First-principles data

Formula & Symmetry & System & Theory & Energy difference ΔE with respect to the unstrained lattice [meV/atom] & Average in-plane normal stress (+ tensile, − compressive) [GPa] \\
\hline
ordered Mg₀.₈Zn₀.₂O & R-3m, No. 166 & under biaxial strain of -1.5% in the (10-10) plane & rigid-ion Morse (force field) & 4.774 & -5.557 \\